Simulation summary

When monoclinic Hg<sub>2</sub>TeBr<sub>3</sub> (space group No. 14) is calculated with r2SCAN+rVV10, the effective hole mass along a direction tilted 15° from the c axis is 1.1 m₀, the hole effective mass at 15° from the normal to the bc plane is 2.6 m₀ and the hole eff. mass (b direction) is 5.1 m₀. When orthorhombic Mn<sub>2</sub>Zn<sub>6</sub>Ga (space group No. 69) is calculated with DFT (r2SCAN), the average Bader volume per Mn atom is 13.0 Å³, the average Bader volume per Zn atom is 14.2 Å³ and the average Bader volume per Ga atom is 15.7 Å³. When monoclinic Ni<sub>5</sub>PdSe<sub>12</sub> (space group No. 12) is calculated with r2SCAN+rVV10, the average Bader volume per Ni atom is 10.3 Å³, the average Bader volume per Pd atom is 15.4 Å³ and the average Bader volume per Se atom is 22.9 Å³. We ran DFT (r2SCAN) on Au3Sn4As (space group Cmmm) and found that its compression modulus is 76 GPa. When rhombohedral Ti<sub>3</sub>Ni<sub>4</sub> (space group No. 148) is calculated with DFT (r2SCAN), the enthalpy of formation is -0.40 eV/atom. We ran r2SCAN+rVV10 shifted to the HSE06 gap on monoclinic KNdGeS<sub>4</sub> (space group No. 4) and found that its refractive index approximately perpendicular to (001) at a wavelength of 589 nm is 2.25, its refractive index n<sub>b</sub> at 589 nm is 2.30 and its index of refraction at 589 nm along a principal axis tilted 6° from a is 2.36. We ran hybrid DFT (HSE06) on monoclinic CaBi<sub>2</sub>O<sub>5</sub> (space group No. 15) and found that its computed direct band gap is 0.68 eV, its computed fundamental gap including spin–orbit effects is 0.46 eV and its computed spin-orbit-corrected direct band-gap energy is 0.66 eV. When monoclinic Y<sub>2</sub>NiB<sub>4</sub>O<sub>10</sub> (space group No. 14) is calculated with r2SCAN+U, the first-neighbor distance r(B–O) is 1.41 Å, the first-neighbor distance r(Ni–O) is 2.00 Å and the first-neighbor distance r(Y–O) is 2.22 Å.